DFT results

Ti3AuC (Cmcm), neutral Au vacancy, 30-atom cell, from the pure elements by SOGGA11 (remark: doubtful: it includes the strain energy of another functional's geometry) → E_form 2.2 eV
Zr₆NO₂ (Pnnm, no. 58), neutral V(N) center, 36-atom host supercell, chemical potentials taken from the elemental phases by PBEsol → E_form 3.9 eV
Sr₅Ge₂Si (I4/mcm, no. 140), neutral Nᵢ center, 32-atom host supercell, chemical potentials taken from the elemental phases by r2SCAN → E_form -1.0 eV
KCsO₂ (C2/c, no. 15), neutral V(K) center, 32-atom host supercell, chemical potentials taken from the elemental phases by PBEsol (remark: doubtful: the cell's symmetry or starting geometry may have kept it from a lower structure) → E_form 1.9 eV
HgCd₄S₃Te₂ (Cm, no. 8), neutral V(S) center (site 1 of 3), 30-atom host supercell, chemical potentials taken from the elemental phases by PET-OMat-S (machine-learned potential) → E_form 2.6 eV
Sn₃Cu₂Au (P3̄m1, no. 164), neutral V(Sn) center (site 1 of 3), 36-atom host supercell, chemical potentials taken from the elemental phases by N12 (remark: doubtful: it includes the strain energy of another functional's geometry) → E_form 2.0 eV
AlIn₅As₂Sb₄ (P1, no. 1), neutral V(Sb) center (site 4 of 4), 36-atom host supercell, chemical potentials taken from the elemental phases by optB88-vdW (remark: doubtful: it includes the strain energy of another functional's geometry) → E_form 2.1 eV
Ga₅In₂PAs₆ (R3m, no. 160), neutral Oᵢ center, 42-atom host supercell, chemical potentials taken from the elemental phases by HSE06 → E_form -0.9 eV